{"formula": "HfO2(111) (Fm-3m) with a TiO2(100) (P4_2/mnm) overlayer", "xc": "r²SCAN+rVV10", "work of separation [J/m²]": 1.85, "shortest distance across [Å]": 1.78, "interface dipole [eV]": 0.572}
{"formula": "Pnma CaTiO3(100) on P2/c InNbO4(110)", "xc": "r²SCAN+rVV10 with HSE06 band edges", "valence offset (film less substrate) [eV]": 0.00477, "conduction offset (film less substrate) [eV]": -0.938}
{"formula": "ZnO(10-10) (P6_3mc) on TeO3(01-12) (R-3c)", "xc": "r²SCAN+rVV10 with HSE06 band edges", "valence offset (film less substrate) [eV]": 1.78, "conduction offset (film less substrate) [eV]": 1.15}
{"formula": "Im-3m Fe(110) on R-3c CaCO3(10-11)", "xc": "r²SCAN+rVV10 with HSE06 band edges", "remark": "this method failed a lab check: a barrier's change between two metals on one substrate", "electron barrier [eV]": 3.05, "hole barrier [eV]": 4.09}